Simulation summary

We ran PBEsol on r2SCAN geometries on the recoil ejection of Br from the surface of pristine Si(100) in the p(2×2) buckled-dimer reconstruction after an uptake of 13.5 Br atoms nm⁻² (kick along the outward normal to the Br atom, which has 1 Br-Si bond to the surface and is outermost, 1.18 nm² cell at 0 K) (remark: the same calculation in r2SCAN missed its lab check on differences between elements' cohesive energies) and found that its neutral Br removal energy at frozen geometry is 3.83 eV.

We ran RPBE on r2SCAN geometries on the recoil ejection of O from the surface of amorphous HfO2 with an OH surface density of 6.7 per nm² (kick along the outward normal to the O atom, which has 3 O-Hf bonds to the surface and lies 3.17 Å below the highest atom, 1.19 nm² cell at 0 K) (remark: not checked against measurements; a learned potential made the glass) and found that its neutral O removal energy at frozen geometry is 9.15 eV.